Simulation summary

Compound; Symmetry; System; Method; Result; measured
hexagonal Nb4C3Hf; P6_3/mmc, hexagonal; -; LDA; DOS within ~0.4 eV of EF 0.567 states/eV per atom; -
CsAuSe; Cmcm; -; PBEsol; electron effective mass 0.35 m₀; -
trigonal In2Ga2Se3Te; P3m1, trigonal; -; r2SCAN+D3(BJ); calculated band gap 0.23 eV; -
trigonal InAlN2; P3m1, trigonal; -; GW (G0W0@PBEsol); calculated direct band gap 1.918 eV; Al0.5In0.5N (alloy, wurtzite, P63mc): optical gap = 2.56 eV (film, sputtered on sapphire, degenerate n-type 10^20-10^21 cm-3, Burstein-Moss shifted)
La2ScAlO6; P4/mmm; -; LDA; calculated band gap 2.85 eV; -
tetragonal BiAlO3; P4mm, tetragonal; at the lattice parameters of BiFeO3; rev-vdW-DF2; calculated band gap 1.80 eV; -
orthorhombic In2TeN; Imma, orthorhombic; -; r2SCAN; volume 28.6 Å^3/atom; -
orthorhombic AlB5N6; Amm2, orthorhombic; at 4 gigapascals; rev-vdW-DF2; "cell parameter a 6.126 Å; b-axis length 2.583 Å; length of lattice vector c 13.73 Å; crystal density 2.523 g/cm3; mean NN distance 1.472 Å; shortest Al–neighbor distance in the first coordination shell 1.668 Å"; -